Simulation summary

At the ωB97M-V//ωB97X-D3(BJ) level, the reaction SeOCl$_{2}$(g) + e⁻ → SeOCl⁺(g) + Cl(g) + 2e⁻ (remark: not checked against measurements) shows a minimum energy thermochemically required for the reaction at 0 K of 11.72 eV.
According to ωB97M-V//ωB97X-D3(BJ), the gas-phase dissociative electron attachment e⁻ + Ir(Me-amd)(C2H4) → Ir(C2H4)⁻ + Me-amd (Me-amd: N,N'-dimethylacetamidinato) (remark: not checked against measurements; a ground state's spin is unsure; spin-contaminated) has a minimum energy thermochemically required for the reaction at 0 K of 3.11 eV.
At the r2SCAN-D4//ωB97X-D3(BJ) level, the gas-phase dissociative ionization e⁻ + CH2=CHCN → CHCHCN + H⁺ + 2 e⁻ (parent molecule: acrylonitrile) shows a minimum energy thermochemically required for the reaction at 0 K of 18.21 eV.
According to PBE0-D3(BJ)//ωB97X-D3(BJ), the gas-phase ion-pair formation e⁻ + GeClBr3 → GeClBr2⁺ + Br⁻ + e⁻ (remark: not checked against measurements) has a minimum energy thermochemically required for the reaction at 0 K of 8.06 eV.
According to PBE0-D3(BJ)//ωB97X-D3(BJ), the gas-phase dissociative ionization e⁻ + SiF2(NHtBu) → SiF2 + NHtBu⁺ (rearranged) + 2 e⁻ (remark: not checked against measurements) has a minimum energy thermochemically required for the reaction at 0 K of 7.37 eV.
According to CCSD(T)//ωB97X-D3(BJ), dissociative electron capture by gaseous SiF$_{2}$Br to give SiF$_{2}$⁻ and atomic bromine (remark: not checked against measurements) has a minimum energy thermochemically required for the reaction at 0 K of 1.60 eV.
According to PBE0-D3(BJ)//ωB97X-D3(BJ), the electron-induced dipolar dissociation of gaseous HCOF into H⁻ and FCO⁺ (remark: not checked against measurements) has a minimum energy thermochemically required for the reaction at 0 K of 13.04 eV.
At the ωB97M-V//ωB97X-D3(BJ) level, the gas-phase dissociative electron attachment e⁻ + BF3(PMe3) → BF2(PMe3)⁻ (as loosely held pieces) + F (remark: not checked against measurements) shows a minimum energy thermochemically required for the reaction at 0 K of 6.42 eV.